Simulation summary

compound, space group, experimental value, functional, result
CaNiCuP2, I-4m2, -, DFT-r2SCAN, volumetric mass density 5.09 g cm⁻³; energy above the convex hull of competing phases 5 meV per atom; atomization energy per atom 4.28 eV per atom; D(EF) 0.25 per eV per atom
LuScAl2O6, "P21/m, #11", -, DFT-r2SCAN, volumetric mass density 6.39 g cm⁻³; energy above the convex hull of competing phases 30 meV per atom; atomization energy per atom 6.84 eV per atom
Ir2Si3Te3, R-3, -, r2SCAN+rVV10, volumetric mass density 8.22 g cm⁻³; energy above the convex hull of competing phases 6 meV per atom; atomization energy per atom 5.08 eV per atom
Zn3W3O8, "Cm, #8", -, r2SCAN+U, volumetric mass density 9.23 g cm⁻³; energy above the convex hull of competing phases 119 meV per atom
CrB4O6N, "P63/m, #176", -, r2SCAN+U, volumetric mass density 3.27 g cm⁻³; energy above the convex hull of competing phases 150 meV per atom
Ba3Hg3Sb4, I-43d, -, DFT-r2SCAN, volumetric mass density 7.66 g cm⁻³; energy above the convex hull of competing phases 36 meV per atom; atomization energy per atom 2.53 eV per atom
MnSi6C5N2, "Cmc21, #36", -, DFT-r2SCAN, volumetric mass density 3.54 g cm⁻³; energy above the convex hull of competing phases 40 meV per atom; atomization energy per atom 6.13 eV per atom
rocksalt MgSe, -, density 4.2 g/cm³ (rock salt); MgSe (phase not stated): cohesive energy 662 kJ/mol (heats of formation), DFT-r2SCAN, volumetric mass density 4.20 g cm⁻³; energy above the convex hull of competing phases 14 meV per atom; atomization energy per atom 3.58 eV per atom